Computed values

Formula, Space group, Theory, Remark, ΔH_mix relative to TaRu (Cmmm) and NbRu (Cmmm) [meV/atom]
ordered Ta0.5Nb0.5Ru, "Imma, No. 74", LDA, doubtful: it includes the strain energy of another functional's geometry, 0.058